Calculated properties

InAlP2 (space group P-4m2), interstitial Mo; HSE06 hybrid DFT; shortest Mo–P bond length, q = +3: 2.64 Å; shortest Mo–Al bond length, q = +2: 2.61 Å; shortest Mo–Al bond length, q = +1: 2.56 Å; shortest Mo–Al bond length, q = 0: 2.54 Å